Calculated properties

| crystal | symmetry | functional | remark | E_form [eV per atom] |
|---|---|---|---|---|
| InAlSSe | Pm | PBEsol+D3(BJ) | doubtful: it includes the strain energy of another functional's geometry | -0.60 |
| Cu3AgBr4 | No. 215 | MS0 | - | -0.26 |